First-principles data

PbZrO3 (space group Pbam), F on O's site, on the 4g site with 2 Zr + 1 Pb neighbours at a mean 2.21 Å, with the pure elements as reservoirs / rev-vdW-DF2 with HSE06 band edges (remark: not checked against measurements) / midgap formation energy: -1.05 eV / defect charge state q (E_F at midgap): 1 e
monoclinic BiSbTe3 (space group P2/m), Cu at an interstitial site (Cu_i), an ordered alloy, with the pure elements as reservoirs / rev-vdW-DF2 with HSE06 band edges (remark: an unsure finite-size correction; a lower state may be missing; not checked against measurements) / midgap formation energy: 0.56 eV / defect charge state q (E_F at midgap): 1 e
ferroelectric LiO3Ta, Ba on the Ta site (Ba_Ta), with the pure elements as reservoirs / rev-vdW-DF2 with HSE06 band edges (remark: not converged with the cell's size; not checked against measurements) / midgap formation energy: 6.89 eV / defect charge state q (E_F at midgap): -3 e
InAlP2 (space group P-4m2), Si on P's site, with the pure elements as reservoirs / HSE06 hybrid DFT (remark: not checked against measurements) / midgap formation energy: 1.95 eV / defect charge state q (E_F at midgap): -1 e / charge-state 0 formation energy (E_F at the VB maximum): 2.45 eV / charge-state -1 formation energy (E_F at the VB maximum): 3.08 eV
ordered Hf0.5Zr0.5O2 (space group P2_1), Li on the Zr site (Li_Zr), an ordered alloy, with the pure elements as reservoirs / HSE06 hybrid DFT (remark: a hybrid suits this metal reservoir poorly; not checked against measurements) / midgap formation energy: 6.65 eV / defect charge state q (E_F at midgap): -3 e / charge-state +2 formation energy (E_F at the VB maximum): 8.28 eV / charge-state +1 formation energy (E_F at the VB maximum): 9.17 eV / charge-state -1 formation energy (E_F at the VB maximum): 11.85 eV / charge-state -3 formation energy (E_F at the VB maximum): 15.25 eV
MgAl2O4 spinel (space group Fd-3m), Ti on Mg's site, with the pure elements as reservoirs / HSE06 hybrid DFT (remark: a hybrid suits this metal reservoir poorly; not checked against measurements) / midgap formation energy: 0.17 eV / defect charge state q (E_F at midgap): 2 e / charge-state +2 formation energy (E_F at the VB maximum): -7.01 eV / charge-state +1 formation energy (E_F at the VB maximum): -3.42 eV / charge-state 0 formation energy (E_F at the VB maximum): 1.87 eV
FeSi-type RuSi (space group P213), interstitial Pt, with the pure elements as reservoirs / r2SCAN with HSE06 band edges (remark: an unsure finite-size correction; a lower state may be missing; not checked against measurements) / midgap formation energy: 5.21 eV / defect charge state q (E_F at midgap): 0.00 e
orthorhombic Bi2O9SrTa2 (space group Cmc2_1), Pt at an interstitial site (Pt_i), with the pure elements as reservoirs / rev-vdW-DF2 with HSE06 band edges (remark: a lower state may be missing; not checked against measurements) / midgap formation energy: 1.73 eV / defect charge state q (E_F at midgap): 2 e
α-As2Se3, Au at an interstitial site (Au_i), with the pure elements as reservoirs / r2SCAN+rVV10 with HSE06 band edges (remark: a lower state may be missing; not checked against measurements) / midgap formation energy: 0.84 eV / defect charge state q (E_F at midgap): 1 e
cubic ordered Mg0.125Zn0.875Se (space group F-43m), N at an interstitial site (N_i), an ordered alloy, with the pure elements as reservoirs / r2SCAN with HSE06 band edges (remark: a lower state may be missing; not checked against measurements) / midgap formation energy: 3.40 eV / defect charge state q (E_F at midgap): 0.00 e
rhombohedral YOF (space group R-3m), Pd on Y's site, with the pure elements as reservoirs / HSE06 hybrid DFT (remark: a hybrid suits this metal reservoir poorly; not checked against measurements) / midgap formation energy: 9.13 eV / defect charge state q (E_F at midgap): -1 e / charge-state +1 formation energy (E_F at the VB maximum): 9.53 eV / charge-state 0 formation energy (E_F at the VB maximum): 10.88 eV / charge-state -1 formation energy (E_F at the VB maximum): 12.45 eV / charge-state -2 formation energy (E_F at the VB maximum): 16.50 eV
rocksalt PbSe (space group Fm-3m), C at an interstitial site (C_i), with the pure elements as reservoirs / rev-vdW-DF2 with HSE06 band edges (remark: a lower state may be missing; not checked against measurements) / midgap formation energy: 4.68 eV / defect charge state q (E_F at midgap): 0.00 e
zinc-blende GaSb (space group F-43m), K on Ga's site, with the pure elements as reservoirs / rev-vdW-DF2 with HSE06 band edges (remark: an unsure finite-size correction; not converged with the cell's size; not checked against measurements) / midgap formation energy: 1.82 eV / defect charge state q (E_F at midgap): -2 e
monoclinic ordered Sc0.125Al0.875N (space group Cm), Er on the Sc site (Er_Sc), an ordered alloy, with the pure elements as reservoirs / rev-vdW-DF2 with HSE06 band edges (remark: the guest's 4f shell is frozen; not checked against measurements) / midgap formation energy: 1.42 eV / defect charge state q (E_F at midgap): 0.00 e
C-type La2O3, Si at an interstitial site (Si_i), with the pure elements as reservoirs / rev-vdW-DF2 with HSE06 band edges (remark: a lower state may be missing; an unsure finite-size correction; not checked against measurements) / midgap formation energy: -0.91 eV / defect charge state q (E_F at midgap): 4 e
luzonite-type Ga0.75Al0.25As, Sb on the Al site (Sb_Al), an ordered alloy, with the pure elements as reservoirs / HSE06 hybrid DFT (remark: not checked against measurements) / midgap formation energy: 2.85 eV / defect charge state q (E_F at midgap): 2 e / charge-state +2 formation energy (E_F at the VB maximum): 1.18 eV / charge-state +1 formation energy (E_F at the VB maximum): 2.10 eV / charge-state 0 formation energy (E_F at the VB maximum): 3.42 eV